Relaxed structures from a DFT study of interstitial Mg in Ge4Se3S (P-1)

They can include metastable forms and reference structures, such as a clean host or a free molecule. Learned potentials proposed many of the starting structures, and made any amorphous part.

A periodic cell (Ge72MgS18Se54), relaxed in r2SCAN+rVV10:
145
Lattice="7.2487 8.5952 -10.8559 7.1351 8.7137 10.8612 10.3895 -8.62 10.8881" pbc="T T T"
S 5.53 6.343 -7.12
Se 7.853 9.303 -6.992
Ge 7.901 6.757 -6.75
Ge 7.62 4.541 -4.217
Se 4.236 5.025 -4.12
Ge 10.003 7.565 -4.116
Se 10.095 5.008 -3.848
S 12.392 7.931 -3.786
Se 9.011 10.778 -3.836
Se 4.843 1.92 -1.85
Ge 4.689 4.368 -1.833
Ge 2.237 1.79 -1.68
Se 7.051 5.034 -1.677
Se 10.637 2.127 -1.64
Se 13.003 5.026 -1.638
Se 9.43 7.904 -1.632
Se 11.927 10.802 -1.634
Ge 8.111 1.775 -1.463
Ge 6.89 7.623 -1.46
Ge 14.018 1.795 -1.429
Ge 12.849 7.564 -1.423
Ge 11.802 13.357 -1.434
Ge 10.507 4.645 -1.338
Ge 9.405 10.454 -1.342
Ge 11.935 1.032 1.309
Ge 6.032 1.079 1.33
Ge 10.853 6.783 1.31
Ge 15.702 12.563 1.324
Ge 17.823 1.043 1.386
Ge 8.434 3.911 1.384
Ge 14.374 3.859 1.424
Ge 16.795 6.781 1.371
Ge 13.332 9.636 1.395
Se 15.315 0.634 1.637
Se 9.427 0.668 1.603
Se 3.522 0.757 1.624
Se 5.891 3.598 1.63
Se 11.828 3.559 1.586
Se 8.332 6.445 1.605
Se 14.26 6.411 1.592
Se 10.804 9.32 1.598
Se 16.687 9.331 1.62
Se 13.179 12.184 1.561
Se 15.582 15.105 1.627
Se 17.607 3.549 1.676
S 4.129 -2.18 3.794
S 10.036 -2.233 3.766
Se 6.458 0.731 3.831
Se 12.335 0.689 3.819
S 8.914 3.539 3.754
S 14.728 3.515 3.813
Se 11.28 6.449 3.804
S 7.888 9.308 3.773
S 13.783 9.269 3.771
Se 10.226 12.209 3.764
Se 16.077 12.232 3.844
Se 5.402 6.481 3.865
Se 17.13 6.484 3.886
Ge 12.767 12.63 4.038
Ge 12.417 -1.853 4.071
Ge 6.511 -1.816 4.119
Ge 8.988 1.133 4.098
Ge 14.85 1.093 4.121
S 3.189 3.459 4.091
Ge 11.312 3.897 4.079
Ge 17.11 3.902 4.144
Ge 13.822 6.829 4.078
Ge 7.92 6.878 4.111
Ge 10.277 9.648 4.085
Ge 16.17 9.67 4.108
Ge 3.163 1.045 4.163
Ge 5.549 3.917 4.177
Ge 19.661 7.037 4.207
Ge 12.127 -4.048 6.305
Ge 12.544 10.327 6.516
Ge 6.169 -4.014 6.708
Ge 8.623 -1.03 6.697
Ge 14.508 -0.958 6.738
Ge 5.117 1.755 6.745
Ge 10.975 1.786 6.71
Ge 16.872 1.8 6.744
Ge 7.611 4.665 6.69
Ge 13.468 4.715 6.731
Ge 19.398 4.714 6.713
Ge 9.99 7.395 6.739
Ge 15.834 7.531 6.733
Ge 18.295 10.492 6.728
Se 12.559 7.803 6.909
Se 8.678 -3.594 6.975
S 11.015 -0.654 6.992
Se 7.653 2.126 7.009
Se 13.535 2.152 6.988
S 10.018 4.96 6.964
Se 18.368 7.949 7.019
Se 6.694 7.955 7.018
S 14.883 10.838 6.994
S 16.884 -0.642 7.059
S 15.858 5.106 7.058
S 21.778 5.108 7.094
S 20.68 10.884 7.063
Se 11.496 -3.361 8.855
Se 9.304 -6.458 9.19
Se 8.124 -0.733 9.198
Se 13.955 -0.701 9.223
Se 10.633 2.106 9.193
Se 16.448 2.205 9.242
Se 7.075 5.032 9.194
Se 12.909 5.055 9.218
Se 18.833 5.083 9.215
Se 15.42 7.957 9.225
Se 21.311 7.972 9.248
Se 9.766 7.548 9.256
Ge 11.389 -0.777 9.376
Ge 16.307 4.757 9.429
Ge 10.337 4.871 9.38
Ge 12.888 7.584 9.447
Ge 9.064 -3.949 9.471
Ge 8.145 1.799 9.511
Ge 13.924 1.848 9.498
Ge 7.224 7.55 9.523
Ge 18.79 7.613 9.526
Ge 13.006 -4.596 10.284
Ge 20.168 3.96 12.149
Ge 14.265 4.016 12.183
Ge 15.313 -1.75 12.259
Ge 11.963 1.12 12.321
Ge 17.82 1.052 12.299
Ge 16.715 6.847 12.257
Ge 22.625 6.817 12.261
Ge 10.843 6.906 12.277
Se 15.306 0.775 12.53
Se 17.669 3.602 12.467
Se 11.761 3.678 12.471
Se 14.194 6.54 12.486
Se 20.094 6.484 12.454
Se 12.817 -1.931 12.604
Mg 12.845 -4.465 12.836
S 12.342 0.867 14.719
Se 14.704 3.688 14.701
Ge 17.221 4.07 14.939
Ge 14.752 1.151 15.023
Ge 11.35 4.096 14.958
Ge 16.927 1.864 17.547
Ge 14.529 -1.068 17.618
S 19.318 2.338 17.769

A periodic cell (Ge32MgS8Se24, charge +2), relaxed in r2SCAN+rVV10:
65
Lattice="-11.7588 0.0165 -0.0215 3.5389 -2.9523 -10.8487 -3.7098 -11.5476 0.0072" pbc="T T T"
Ge -11.828 -13.394 -9.562
Ge -1.152 -7.634 -9.451
Ge -5.907 -13.386 -9.438
Ge -9.359 -10.551 -9.388
Ge -3.538 -10.458 -9.436
Ge -7.023 -7.663 -9.423
Ge 1.258 -4.808 -9.4
Se -2.552 -13.809 -9.228
Se -8.393 -13.725 -9.167
Se -0.135 -10.906 -9.191
Se -9.519 -8.028 -9.16
Se -7.182 -5.15 -9.176
Se -6.012 -10.863 -9.148
Se -3.652 -7.909 -9.115
Se -1.297 -5.117 -9.146
Mg -4.706 -4.702 -8.714
S -3.049 -10.891 -7.067
S -8.932 -10.848 -7.011
S -10.071 -5.122 -7.024
Se -7.621 -2.238 -7.026
Se -6.557 -7.98 -6.908
Se -0.721 -8 -6.945
Se -1.735 -2.223 -6.931
Ge -2.964 -13.292 -6.773
Ge -8.792 -13.243 -6.703
Ge -0.683 -10.532 -6.733
Ge -9.967 -7.545 -6.68
Ge -7.69 -4.813 -6.707
Ge -6.542 -10.507 -6.648
Ge -3.993 -7.716 -6.554
S -3.886 -5.284 -6.596
Ge -1.509 -4.78 -6.609
Ge -8.867 -1.293 -4.764
Ge -5.148 -4.177 -4.438
Ge -7.871 -6.927 -4.169
Ge -3.085 -1.236 -4.151
Ge -10.3 -9.631 -4.09
Ge 0.372 -4.004 -4.11
Se -10.158 -12.238 -4.032
Ge -4.425 -9.749 -4.032
Ge -2.066 -6.966 -4.035
S -8.901 -3.642 -4.01
Se -5.351 -6.647 -3.77
Se -11.297 -6.512 -3.778
S -2.864 -3.63 -3.752
Se -4.346 -12.307 -3.738
S -2.036 -9.358 -3.691
S -7.919 -9.304 -3.735
Se -9.562 -0.587 -1.957
Ge -8.195 -3.933 -1.838
Se -5.739 -3.76 -1.849
Ge -6.011 -1.33 -1.754
Se -10.777 -9.34 -1.582
Se -8.384 -6.328 -1.568
Se -11.726 -3.63 -1.607
Se -3.699 -0.662 -1.555
Se -4.962 -9.426 -1.537
Se -2.465 -6.501 -1.536
Ge -7.508 -9.642 -1.353
Ge -13.297 -9.602 -1.348
Ge -10.92 -6.77 -1.26
Ge -2.512 -3.969 -1.341
Ge -0.214 -1.148 -1.251
Ge -4.976 -6.881 -1.221
Ge -8.138 -1.791 -0.444

A periodic cell (Ge72MgS18Se54, charge +2), relaxed in r2SCAN+rVV10:
145
Lattice="7.2487 8.5952 -10.8559 7.1351 8.7137 10.8612 10.3895 -8.62 10.8881" pbc="T T T"
S 5.543 6.347 -7.126
Se 7.875 9.292 -6.983
Ge 7.92 6.75 -6.755
Ge 7.667 4.542 -4.231
Se 4.316 5.053 -4.158
Ge 10.048 7.577 -4.115
Se 10.119 5.015 -3.828
S 12.433 7.946 -3.776
Se 9.043 10.756 -3.811
Se 4.971 1.968 -2.004
Ge 2.508 1.822 -1.942
Ge 4.707 4.413 -1.873
Se 10.694 2.101 -1.669
Se 7.028 5.053 -1.66
Se 13.037 5.038 -1.638
Se 9.464 7.891 -1.634
Se 11.959 10.821 -1.615
Ge 8.177 1.773 -1.499
Ge 6.915 7.657 -1.472
Ge 14.033 1.789 -1.449
Ge 12.872 7.581 -1.418
Ge 11.813 13.375 -1.42
Ge 10.55 4.624 -1.33
Ge 9.442 10.443 -1.321
Ge 11.949 1.019 1.33
Ge 10.88 6.771 1.319
Ge 15.706 12.593 1.319
Ge 17.831 1.022 1.415
Ge 6.044 1.083 1.355
Ge 8.417 3.915 1.376
Ge 14.381 3.862 1.424
Ge 16.789 6.773 1.354
Ge 13.353 9.636 1.404
Se 15.322 0.631 1.637
Se 9.439 0.671 1.581
Se 3.535 0.794 1.626
Se 11.845 3.548 1.613
Se 8.358 6.445 1.586
Se 14.264 6.411 1.59
Se 10.825 9.319 1.592
Se 16.699 9.325 1.618
Se 13.191 12.18 1.561
Se 15.578 15.132 1.622
Se 17.651 3.525 1.694
Se 5.861 3.603 1.66
S 10.019 -2.226 3.745
S 8.915 3.546 3.736
S 7.91 9.304 3.743
Se 10.27 12.182 3.745
S 4.142 -2.183 3.765
Se 6.469 0.718 3.836
S 14.741 3.518 3.807
Se 11.296 6.442 3.822
S 13.824 9.26 3.783
Se 16.103 12.232 3.819
Se 12.341 0.669 3.852
Se 5.417 6.472 3.861
Se 17.149 6.472 3.853
Ge 12.818 12.642 4.023
Ge 12.384 -1.856 4.054
Ge 6.52 -1.835 4.106
Ge 8.995 1.129 4.071
Ge 14.863 1.088 4.117
Ge 11.307 3.893 4.084
Ge 13.845 6.81 4.077
Ge 7.934 6.869 4.074
Ge 10.291 9.604 4.061
Ge 16.219 9.663 4.102
Ge 3.187 1.013 4.183
S 3.219 3.433 4.195
Ge 5.577 3.908 4.208
Ge 17.122 3.899 4.159
Ge 12.287 -4.142 6.029
Ge 12.685 10.303 6.326
Ge 6.204 -3.995 6.715
Ge 8.65 -0.977 6.733
Ge 14.561 -0.934 6.699
Ge 11.019 1.819 6.723
Ge 16.917 1.804 6.745
Ge 13.537 4.704 6.703
Ge 19.441 4.677 6.702
Ge 9.994 7.521 6.667
Ge 15.866 7.514 6.705
Ge 18.352 10.482 6.693
S 8.962 10.815 6.745
Ge 5.141 1.782 6.769
Ge 7.612 4.769 6.752
Se 12.541 7.812 6.918
S 14.975 10.829 6.942
Se 8.71 -3.547 6.985
S 16.929 -0.632 7.043
Se 13.561 2.139 7.01
Se 7.67 2.213 7.031
S 15.912 5.094 7.046
Se 18.383 7.93 6.991
Se 6.59 7.973 6.96
S 20.733 10.883 7.049
S 11.044 -0.596 7.054
S 10.006 5.146 7.086
S 21.811 5.094 7.104
Se 11.546 -3.459 8.797
Se 9.34 -6.463 9.146
Se 14.052 -0.755 9.195
Se 8.153 -0.671 9.215
Se 10.591 2.238 9.229
Se 16.476 2.204 9.246
Se 13.012 5.038 9.2
Se 18.869 5.063 9.206
Se 7.098 5.166 9.23
Se 15.43 7.959 9.207
Se 21.294 7.968 9.229
Se 9.482 8.141 9.23
Ge 11.52 -0.934 9.408
Ge 16.347 4.753 9.424
Ge 9.09 -3.951 9.464
Ge 13.979 1.813 9.517
Ge 8.079 1.872 9.521
Ge 10.489 4.762 9.451
Ge 12.934 7.574 9.461
Ge 18.778 7.593 9.498
Ge 6.914 7.714 9.472
Ge 12.963 -4.651 10.335
Ge 20.144 3.997 12.107
Ge 14.294 4.004 12.176
Ge 16.707 6.852 12.231
Ge 15.392 -1.784 12.257
Ge 17.838 1.048 12.272
Ge 11.973 1.09 12.29
Ge 22.623 6.823 12.266
Ge 10.828 6.931 12.261
Se 11.792 3.648 12.45
Se 17.669 3.602 12.443
Se 12.894 -2.058 12.497
Se 15.326 0.749 12.526
Se 14.192 6.533 12.477
Se 20.082 6.506 12.466
Mg 12.888 -4.587 12.932
S 12.384 0.793 14.678
Se 14.713 3.665 14.69
Ge 11.364 4.105 14.936
Ge 17.207 4.074 14.895
Ge 12.431 -1.63 14.992
Ge 14.775 1.115 15
Ge 16.882 1.874 17.509
Ge 14.45 -1.09 17.588

A periodic cell (Ge32MgS8Se24, charge +2), relaxed in HSE06:
65
Lattice="-11.7588 0.0165 -0.0215 3.5389 -2.9523 -10.8487 -3.7098 -11.5476 0.0072" pbc="T T T"
Ge -11.774 -13.394 -9.61
Ge -5.839 -13.406 -9.541
Ge -9.301 -10.578 -9.467
Ge -1.052 -7.592 -9.52
Ge -7.061 -7.548 -9.546
Ge 1.287 -4.739 -9.499
Ge -3.41 -10.581 -9.421
Ge -4.612 -4.698 -9.397
Se -8.366 -13.755 -9.222
Se -2.501 -13.774 -9.217
Se -5.931 -10.876 -9.183
Se -0.061 -10.881 -9.248
Se -9.492 -8.021 -9.225
Se -7.099 -5.065 -9.157
Se -1.22 -5.084 -9.176
Se -3.499 -8.051 -8.982
S -8.852 -10.937 -7.061
S -2.95 -10.901 -7.063
S -10.028 -5.114 -7.113
Se -7.652 -2.133 -7.078
Se -6.503 -8.056 -6.967
Se -0.64 -7.971 -6.988
Se -1.708 -2.169 -7.036
S -4.008 -5.073 -6.899
Ge -8.863 -13.298 -6.759
Ge -12.33 -10.529 -6.762
Ge -9.956 -7.49 -6.793
Ge -2.903 -13.299 -6.702
Ge -6.455 -10.656 -6.694
Ge -1.535 -4.673 -6.665
Ge -7.712 -4.625 -6.701
Ge -4.057 -7.461 -6.238
Ge -7.832 -7.373 -4.895
Ge -4.937 -4.031 -4.881
Ge -6.777 -12.654 -4.127
Ge -12.718 -12.63 -4.147
Ge -10.263 -9.853 -4.127
Ge -4.247 -9.738 -4.06
Ge 0.373 -3.986 -4.128
Ge -1.92 -6.975 -4.042
S -9.074 -3.457 -4.019
S -7.853 -9.524 -3.922
Se -5.307 -6.536 -3.911
S -2.863 -3.532 -3.891
Se -10.195 -12.374 -3.817
Se -4.265 -12.258 -3.823
Se -11.188 -6.503 -3.823
S -1.887 -9.361 -3.703
Mg -7.309 -4.901 -3.295
Se -10.685 -9.368 -1.628
Se -4.85 -9.382 -1.622
Se -2.404 -6.453 -1.592
Se -11.831 -3.561 -1.629
Se -9.406 -0.725 -1.624
Se -3.572 -0.684 -1.642
Ge -7.393 -9.675 -1.476
Se -8.286 -6.447 -1.462
Se -5.95 -3.626 -1.464
Ge -13.191 -9.745 -1.354
Ge -2.602 -3.918 -1.439
Ge -4.876 -6.867 -1.315
Ge -10.786 -6.823 -1.315
Ge -6.083 -1.088 -1.323
Ge -0.15 -1.052 -1.319
Ge -8.131 -4.2 -0.308

A periodic cell (Ge32MgS8Se24, charge +1, net moment 1 μB), relaxed in HSE06:
65
Lattice="-11.7588 0.0165 -0.0215 3.5389 -2.9523 -10.8487 -3.7098 -11.5476 0.0072" pbc="T T T"
Ge -11.817 -13.4 -9.524
Ge -7.033 -7.612 -9.457
Ge -1.132 -7.639 -9.454
Ge -5.946 -13.371 -9.443
Ge -9.342 -10.523 -9.387
Ge -3.508 -10.48 -9.436
Ge 1.269 -4.809 -9.384
Se -2.549 -13.811 -9.22
Se -5.995 -10.85 -9.153
Se -0.112 -10.902 -9.189
Se -9.521 -7.994 -9.163
Se -7.227 -5.108 -9.17
Se -8.441 -13.611 -9.143
Se -3.628 -7.944 -9.139
Se -1.273 -5.128 -9.135
Mg -4.758 -4.583 -8.75
S -3.034 -10.918 -7.072
S -8.938 -10.788 -6.999
Se -0.712 -7.998 -6.952
S -10.089 -5.117 -7.012
Se -7.641 -2.21 -7.004
Se -6.548 -7.946 -6.947
Se -1.75 -2.216 -6.943
Ge -2.973 -13.318 -6.768
Ge -8.804 -13.18 -6.679
Ge -6.543 -10.465 -6.664
Ge -0.672 -10.531 -6.739
Ge -9.965 -7.534 -6.679
S -3.914 -5.272 -6.652
Ge -7.715 -4.786 -6.697
Ge -3.996 -7.691 -6.593
Ge -1.546 -4.773 -6.614
Ge -8.899 -1.316 -4.652
Ge -5.202 -4.174 -4.365
Ge -10.275 -9.703 -4.116
Ge -7.872 -7.003 -4.132
Ge -11.344 -3.999 -4.11
Ge -3.075 -1.233 -4.136
Se -10.158 -12.297 -4.036
Ge -4.416 -9.74 -4.028
Ge -2.048 -6.923 -4.042
S -8.906 -3.627 -3.936
Se -4.322 -12.304 -3.751
S -7.891 -9.403 -3.787
Se -5.33 -6.663 -3.803
Se -11.274 -6.528 -3.776
S -2.9 -3.631 -3.764
S -2.041 -9.311 -3.69
Se -9.568 -0.544 -1.941
Se -5.806 -3.793 -1.816
Ge -5.972 -1.353 -1.752
Ge -8.317 -3.978 -1.674
Se -10.783 -9.412 -1.613
Se -8.29 -6.597 -1.601
Se -2.466 -6.48 -1.555
Se -11.762 -3.611 -1.6
Se -3.637 -0.699 -1.59
Se -4.971 -9.415 -1.548
Ge -13.31 -9.584 -1.359
Ge -7.515 -9.639 -1.396
Ge -2.549 -3.956 -1.366
Ge -10.796 -6.876 -1.273
Ge -4.977 -6.871 -1.27
Ge -0.234 -1.13 -1.265
Ge -8.05 -1.715 -0.47

A periodic cell (Ge32MgS8Se24), relaxed in HSE06:
65
Lattice="-11.7588 0.0165 -0.0215 3.5389 -2.9523 -10.8487 -3.7098 -11.5476 0.0072" pbc="T T T"
Ge -11.807 -13.404 -9.524
Ge -5.972 -13.376 -9.457
Ge -7.033 -7.584 -9.474
Ge -1.114 -7.637 -9.462
Ge -9.32 -10.507 -9.379
Ge -3.481 -10.498 -9.419
Ge 1.287 -4.817 -9.379
Se -2.541 -13.82 -9.216
Se -0.09 -10.899 -9.201
Se -9.517 -7.975 -9.152
Se -3.609 -7.966 -9.151
Se -7.217 -5.083 -9.157
Se -8.47 -13.545 -9.116
Se -5.977 -10.855 -9.145
Se -1.251 -5.131 -9.139
Mg -4.726 -4.525 -8.836
S -3.011 -10.925 -7.06
S -8.937 -10.756 -6.984
Se -0.699 -7.99 -6.957
Se -6.542 -7.933 -6.96
S -10.08 -5.106 -7.006
Se -7.658 -2.191 -7.002
Se -1.754 -2.217 -6.955
Ge -2.974 -13.332 -6.767
Ge -8.815 -13.158 -6.659
Ge -0.641 -10.524 -6.746
Ge -6.54 -10.447 -6.655
Ge -9.956 -7.521 -6.665
S -3.929 -5.26 -6.716
Ge -7.705 -4.762 -6.687
Ge -3.994 -7.67 -6.613
Ge -1.563 -4.774 -6.618
Ge -8.96 -1.251 -4.639
Ge -5.245 -4.2 -4.332
Ge -10.267 -9.743 -4.125
Ge -7.851 -7.076 -4.075
Ge -11.342 -3.975 -4.105
Ge -3.113 -1.253 -4.098
Se -10.192 -12.325 -4.049
Ge -4.447 -9.718 -4.009
Ge -2.009 -6.884 -4.017
S -8.956 -3.517 -3.908
Se -4.348 -12.296 -3.754
S -7.883 -9.494 -3.813
Se -5.288 -6.701 -3.826
Se -11.209 -6.507 -3.757
S -2.93 -3.671 -3.783
S -2.065 -9.277 -3.692
Se -13.284 -12.035 -1.941
Se -5.889 -3.872 -1.818
Ge -5.954 -1.446 -1.787
Se -10.797 -9.451 -1.622
Se -8.121 -6.897 -1.558
Ge -8.465 -3.938 -1.602
Se -11.8 -3.579 -1.598
Se -3.65 -0.79 -1.614
Se -5.009 -9.41 -1.539
Se -2.443 -6.458 -1.546
Ge -13.331 -9.553 -1.367
Ge -7.593 -9.532 -1.387
Ge -2.594 -3.92 -1.386
Ge -10.631 -6.93 -1.264
Ge -4.959 -6.874 -1.288
Ge -0.237 -1.099 -1.276
Ge -8.022 -1.707 -0.536

A periodic cell (Ge32MgS8Se24, charge +2), relaxed in DD-RSH-CAM:
65
Lattice="-11.7588 0.0165 -0.0215 3.5389 -2.9523 -10.8487 -3.7098 -11.5476 0.0072" pbc="T T T"
Ge -11.775 -13.395 -9.623
Ge -5.839 -13.407 -9.553
Ge -7.065 -7.547 -9.562
Ge -9.298 -10.581 -9.471
Ge -1.053 -7.594 -9.531
Ge 1.289 -4.742 -9.505
Ge -3.406 -10.584 -9.425
Ge -4.612 -4.7 -9.407
Se -8.368 -13.753 -9.22
Se -2.503 -13.775 -9.215
Se -5.931 -10.874 -9.186
Se -0.062 -10.879 -9.25
Se -9.496 -8.022 -9.225
Se -7.102 -5.063 -9.157
Se -1.222 -5.083 -9.178
Se -3.499 -8.054 -8.976
S -8.853 -10.934 -7.056
S -2.951 -10.901 -7.058
S -10.033 -5.113 -7.11
Se -7.654 -2.129 -7.08
Se -6.501 -8.053 -6.974
Se -0.646 -7.97 -6.987
Se -1.711 -2.166 -7.038
S -4.007 -5.077 -6.901
Ge -12.33 -10.53 -6.753
Ge -9.959 -7.488 -6.786
Ge -8.864 -13.295 -6.75
Ge -2.904 -13.297 -6.69
Ge -6.454 -10.653 -6.687
Ge -1.535 -4.673 -6.656
Ge -7.715 -4.624 -6.691
Ge -4.054 -7.463 -6.22
Ge -7.833 -7.368 -4.9
Ge -4.942 -4.029 -4.89
Ge -12.717 -12.633 -4.159
Ge -6.777 -12.654 -4.137
Ge -10.261 -9.853 -4.136
Ge -4.246 -9.737 -4.066
Ge 0.373 -3.986 -4.137
Ge -1.92 -6.977 -4.048
S -9.071 -3.461 -4.029
S -7.853 -9.522 -3.921
Se -5.305 -6.539 -3.903
S -2.863 -3.53 -3.893
Se -10.192 -12.377 -3.819
Se -4.263 -12.259 -3.823
Se -11.185 -6.504 -3.825
S -1.885 -9.364 -3.704
Mg -7.307 -4.901 -3.298
Se -10.683 -9.369 -1.627
Se -4.849 -9.386 -1.619
Se -2.4 -6.451 -1.59
Se -11.83 -3.561 -1.627
Se -9.403 -0.727 -1.627
Se -3.569 -0.683 -1.642
Ge -7.396 -9.67 -1.469
Se -8.281 -6.447 -1.465
Se -5.948 -3.629 -1.465
Ge -2.607 -3.913 -1.435
Ge -13.192 -9.744 -1.347
Ge -4.873 -6.87 -1.296
Ge -10.783 -6.822 -1.307
Ge -6.082 -1.088 -1.315
Ge -0.15 -1.05 -1.31
Ge -8.132 -4.199 -0.3

A periodic cell (Ge32MgS8Se24, charge +1, net moment 1 μB), relaxed in DD-RSH-CAM:
65
Lattice="-11.7588 0.0165 -0.0215 3.5389 -2.9523 -10.8487 -3.7098 -11.5476 0.0072" pbc="T T T"
Ge -11.819 -13.401 -9.54
Ge -5.949 -13.375 -9.455
Ge -7.034 -7.612 -9.468
Ge -1.133 -7.64 -9.466
Ge -9.338 -10.527 -9.392
Ge -3.507 -10.481 -9.442
Ge 1.272 -4.814 -9.387
Se -2.552 -13.813 -9.221
Se -5.997 -10.851 -9.153
Se -0.113 -10.901 -9.19
Se -9.524 -7.995 -9.161
Se -7.227 -5.104 -9.169
Se -8.447 -13.618 -9.141
Se -3.631 -7.942 -9.137
Se -1.276 -5.128 -9.136
Mg -4.76 -4.587 -8.736
S -3.037 -10.916 -7.069
S -8.939 -10.787 -6.996
Se -0.714 -7.996 -6.951
S -10.09 -5.116 -7.005
Se -7.642 -2.208 -7.008
Se -6.55 -7.942 -6.947
Se -1.753 -2.214 -6.943
Ge -2.973 -13.316 -6.762
Ge -8.804 -13.18 -6.666
Ge -6.544 -10.464 -6.654
Ge -0.673 -10.531 -6.731
Ge -9.965 -7.533 -6.667
Ge -7.715 -4.785 -6.685
Ge -3.995 -7.689 -6.58
S -3.914 -5.269 -6.642
Ge -1.544 -4.774 -6.605
Ge -8.902 -1.314 -4.667
Ge -5.198 -4.176 -4.376
Ge -10.276 -9.703 -4.125
Ge -7.871 -7.005 -4.146
Ge -2.048 -6.926 -4.051
Ge -11.346 -3.999 -4.118
Ge -3.071 -1.232 -4.149
Se -10.156 -12.299 -4.038
Ge -4.416 -9.739 -4.036
S -8.908 -3.631 -3.946
Se -4.316 -12.306 -3.756
S -7.892 -9.403 -3.791
Se -5.328 -6.668 -3.802
Se -11.272 -6.532 -3.774
S -2.897 -3.63 -3.768
S -2.041 -9.313 -3.694
Se -9.571 -0.543 -1.945
Se -5.803 -3.794 -1.817
Ge -8.32 -3.983 -1.683
Ge -5.966 -1.346 -1.744
Se -10.781 -9.414 -1.611
Se -8.286 -6.593 -1.6
Se -2.463 -6.479 -1.555
Se -11.758 -3.612 -1.599
Se -3.624 -0.698 -1.592
Se -4.97 -9.416 -1.546
Ge -13.314 -9.582 -1.354
Ge -7.518 -9.638 -1.392
Ge -2.55 -3.951 -1.362
Ge -10.797 -6.875 -1.26
Ge -4.976 -6.868 -1.257
Ge -0.235 -1.127 -1.258
Ge -8.059 -1.715 -0.459

A periodic cell (Ge32MgS8Se24), relaxed in DD-RSH-CAM:
65
Lattice="-11.7588 0.0165 -0.0215 3.5389 -2.9523 -10.8487 -3.7098 -11.5476 0.0072" pbc="T T T"
Ge -11.803 -13.402 -9.54
Ge -5.971 -13.377 -9.469
Ge -7.029 -7.582 -9.486
Ge -1.112 -7.629 -9.471
Ge -9.321 -10.516 -9.382
Ge -3.488 -10.506 -9.428
Ge 1.297 -4.822 -9.378
Se -2.537 -13.821 -9.219
Se -5.986 -10.854 -9.15
Se -0.097 -10.895 -9.202
Se -3.608 -7.973 -9.153
Se -7.216 -5.077 -9.154
Se -8.47 -13.551 -9.106
Se -9.515 -7.978 -9.15
Se -1.244 -5.117 -9.15
Mg -4.726 -4.529 -8.817
S -3.007 -10.917 -7.059
S -8.933 -10.752 -6.98
Se -0.705 -7.997 -6.955
Se -6.547 -7.93 -6.96
S -10.08 -5.105 -6.994
Se -7.661 -2.198 -7.003
Se -1.765 -2.227 -6.956
Ge -2.982 -13.325 -6.766
Ge -0.637 -10.528 -6.731
Ge -9.96 -7.522 -6.656
S -3.929 -5.254 -6.7
Ge -7.704 -4.766 -6.675
Ge -8.817 -13.154 -6.644
Ge -6.536 -10.446 -6.645
Ge -3.996 -7.666 -6.608
Ge -1.557 -4.783 -6.612
Ge -8.959 -1.259 -4.657
Ge -5.242 -4.203 -4.344
Se -10.181 -12.325 -4.055
Ge -10.271 -9.742 -4.131
Ge -7.857 -7.073 -4.087
Ge -11.343 -3.975 -4.107
Ge -3.097 -1.246 -4.11
Ge -4.448 -9.712 -4.022
Ge -2.014 -6.884 -4.023
S -8.952 -3.536 -3.929
Se -4.331 -12.288 -3.76
S -7.886 -9.49 -3.817
Se -5.293 -6.706 -3.825
Se -11.21 -6.511 -3.756
S -2.928 -3.662 -3.787
S -2.067 -9.278 -3.693
Se -13.291 -12.031 -1.947
Se -5.881 -3.87 -1.818
Ge -5.952 -1.436 -1.778
Se -10.798 -9.453 -1.615
Se -8.124 -6.882 -1.559
Ge -8.463 -3.943 -1.621
Se -11.798 -3.586 -1.587
Se -3.639 -0.787 -1.616
Se -5.012 -9.416 -1.539
Se -2.444 -6.461 -1.541
Ge -13.335 -9.552 -1.36
Ge -7.597 -9.54 -1.387
Ge -2.594 -3.919 -1.383
Ge -10.639 -6.928 -1.252
Ge -4.962 -6.873 -1.276
Ge -0.238 -1.102 -1.27
Ge -8.033 -1.698 -0.519
